Computed values

When orthorhombic ScCu2Zn5 (space group Immm) is calculated with r²SCAN, the ε2^inter(3 eV) is 15 and the ε2^inter(5 eV) is 4.8. We ran r²SCAN on monoclinic TiCu2Au2 (space group C2/m) and found that its ε2^inter(3 eV) is 24 and its ε2^inter(5 eV) is 6.2. When tetragonal Hf2RuB2 (space group P4/mbm) is calculated with r²SCAN, the ε2^inter(0.5 eV) is 31, the ε2^inter(0.75 eV) is 27, the ε2^inter(1 eV) is 22, the ε2^inter(1.25 eV) is 24, the ε2^inter(1.5 eV) is 26 and the ε2^inter(2 eV) is 20. We ran r²SCAN on orthorhombic MgRuB4 (space group Pbam) and found that its ε2^inter(0.5 eV) is 11, its ε2^inter(0.75 eV) is 16, its ε2^inter(1 eV) is 12, its ε2^inter(1.25 eV) is 16, its ε2^inter(1.5 eV) is 17 and its ε2^inter(2 eV) is 15. When monoclinic HfTi5N5 (space group C2/m) is calculated with r²SCAN, the ε2^inter(3 eV) is 6.1 and the ε2^inter(5 eV) is 6.6. We ran r²SCAN on Sc2CrRu3 (space group P63/mmc) and found that its ε2^inter(3 eV) is 19 and its ε2^inter(5 eV) is 9.1. When tetragonal La2Pt4GeSi3 (space group P-4m2) is calculated with r²SCAN, the ε2^inter(0.5 eV) is 48, the ε2^inter(0.75 eV) is 37, the ε2^inter(1 eV) is 32, the ε2^inter(1.25 eV) is 24, the ε2^inter(1.5 eV) is 18 and the ε2^inter(2 eV) is 12. When orthorhombic Zr2Zn2In (space group Cmmm) is calculated with r²SCAN, the ε2^inter(0.5 eV) is 31, the ε2^inter(0.75 eV) is 28, the ε2^inter(1 eV) is 29, the ε2^inter(1.25 eV) is 28, the ε2^inter(1.5 eV) is 25 and the ε2^inter(2 eV) is 20. When tetragonal ScHfInGa (space group P4mm) is calculated with r²SCAN, the ε2^inter(3 eV) is 15 and the ε2^inter(5 eV) is 11. We ran r²SCAN on monoclinic ZrTa5Ru6 (space group P2/m) and found that its ε2^inter(0.5 eV) is 46, its ε2^inter(0.75 eV) is 30, its ε2^inter(1 eV) is 38, its ε2^inter(1.25 eV) is 35, its ε2^inter(1.5 eV) is 29 and its ε2^inter(2 eV) is 24. We ran r²SCAN on orthorhombic W2Mo3Si3 (space group Ibam) and found that its ε2^inter(3 eV) is 20 and its ε2^inter(5 eV) is 12. When tetragonal Mg4Zn5 (space group I4/mmm) is calculated with r²SCAN, the ε2^inter(3 eV) is 5.8 and the ε2^inter(5 eV) is 1.2. When orthorhombic Ba2Au3In (space group Fmmm) is calculated with r²SCAN, the ε2^inter(3 eV) is 3.6 and the ε2^inter(5 eV) is 6.1. When cubic CaAuBi is calculated with r²SCAN+rVV10, the ε2^inter(3 eV) is 18 and the ε2^inter(5 eV) is 6.4. We ran r²SCAN on monoclinic Ba2Pd6CuSb (space group C2/m) and found that its ε2^inter(3 eV) is 10 and its ε2^inter(5 eV) is 4.2. We ran r²SCAN on monoclinic ScAgAu3 (space group Cm) and found that its ε2^inter(0.5 eV) is 17, its ε2^inter(0.75 eV) is 10, its ε2^inter(1 eV) is 14, its ε2^inter(1.25 eV) is 27, its ε2^inter(1.5 eV) is 42 and its ε2^inter(2 eV) is 23.